DFT results

HSE06+MBD-FI (on r²SCAN+D4's structures) run on Nb3Se2 (I4/mmm), scheme: MBD-FI, parts: layers finished: E_exf (HSE06+MBD-FI) = 31.8 meV/Å^2
HSE06+MBD-FI run on rhombohedral bismuth telluride, scheme: MBD-FI, parts: layers finished: E_exf (HSE06+MBD-FI) = 13.9 meV/Å^2
HSE06+MBD-FI (on r²SCAN+rVV10's structures) run on lead(II) sulfide (Cmcm), scheme: MBD-FI, parts: layers finished: E_exf (HSE06+MBD-FI) = 22.0 meV/Å^2
HSE06+MBD-FI (on r²SCAN+D4's structures) run on aluminum arsenite (R-3), scheme: MBD-FI, parts: layers finished: E_exf (HSE06+MBD-FI) = 9.73 meV/Å^2
HSE06+MBD-FI (on r²SCAN+rVV10's structures) run on CrTe5 (P2/m), scheme: MBD-FI, parts: layers finished: E_exf (HSE06+MBD-FI) = 21.61 meV/Å^2
HSE06+MBD-FI (on r²SCAN+rVV10's structures) run on Al2Si4O10(O2) (P-1), scheme: MBD-FI, parts: layers finished: E_exf (HSE06+MBD-FI) = 10.1 meV/Å^2
HSE06+MBD-FI (on r²SCAN+rVV10's structures) run on Ge3Sb2O9 (P6_3/m), scheme: MBD-FI, parts: layers finished: E_exf (HSE06+MBD-FI) = 33.4 meV/Å^2
HSE06+MBD-FI run on tin sesquioxide (R-3), scheme: MBD-FI, parts: layers finished: E_exf (HSE06+MBD-FI) = 12.3 meV/Å^2
HSE06+MBD-FI (on r²SCAN+D4's structures) run on triclinic niobium trisulfide, scheme: MBD-FI, parts: layers finished: E_exf (HSE06+MBD-FI) = 17.2 meV/Å^2
HSE06+MBD-FI (on r²SCAN+rVV10's structures, with its gain from restacking) run on AgNb2S4 (P3m1), scheme: MBD-FI, parts: layers finished: E_exf (HSE06+MBD-FI) = 26.3 meV/Å^2
HSE06+MBD-FI (on r²SCAN+rVV10's structures) run on Nb3Te4S2 (C2/m), scheme: MBD-FI, parts: layers finished: E_exf (HSE06+MBD-FI) = 26.48 meV/Å^2
HSE06+MBD-FI (on r²SCAN+D4's structures) run on 1T-hafnium disulfide, scheme: MBD-FI, parts: layers finished: E_exf (HSE06+MBD-FI) = 13.7 meV/Å^2
HSE06+MBD-FI (on r²SCAN+U+rVV10's structures) run on MnCrTeO6 (P21212), scheme: MBD-FI, parts: layers finished: E_exf (HSE06+MBD-FI) = 21.4 meV/Å^2
HSE06+MBD-FI (on r²SCAN+rVV10's structures) run on CrSe2 (P-3m1), scheme: MBD-FI, parts: layers finished: E_exf (HSE06+MBD-FI) = 26.6 meV/Å^2
HSE06+MBD-FI (on r²SCAN+rVV10's structures) run on LiI·H2O (Pmma), scheme: MBD-FI, parts: layers (remark: unreliable with an alkali metal) finished: E_exf (HSE06+MBD-FI) = 26.7 meV/Å^2
HSE06+MBD-FI (on r²SCAN+D4's structures) run on ZnN2H4Te (P2_1), scheme: MBD-FI, parts: layers finished: E_exf (HSE06+MBD-FI) = 21.9 meV/Å^2
HSE06+MBD-FI (on r²SCAN+rVV10's structures) run on Sn3As2Te2S4 (R-3m), scheme: MBD-FI, parts: layers finished: E_exf (HSE06+MBD-FI) = 14.7 meV/Å^2
HSE06+MBD-FI (on r²SCAN+rVV10's structures) run on PbSnO2 (Pmmn), scheme: MBD-FI, parts: layers finished: E_exf (HSE06+MBD-FI) = 21.6 meV/Å^2
HSE06+MBD-FI (on r²SCAN+rVV10's structures) run on BiBr2F (Immm), scheme: MBD-FI, parts: layers finished: E_exf (HSE06+MBD-FI) = 6.5 meV/Å^2
HSE06+MBD-FI (on r²SCAN+rVV10's structures) run on VSe2 (P63/mmc), scheme: MBD-FI, parts: layers finished: E_exf (HSE06+MBD-FI) = 19.52 meV/Å^2
HSE06+MBD-FI (on r²SCAN+rVV10's structures) run on ZnSb2F8 (C2/m), scheme: MBD-FI, parts: layers finished: E_exf (HSE06+MBD-FI) = 16.5 meV/Å^2
HSE06+MBD-FI (on r²SCAN+rVV10's structures) run on PbBi2Se4 (R-3m), scheme: MBD-FI, parts: layers finished: E_exf (HSE06+MBD-FI) = 11.8 meV/Å^2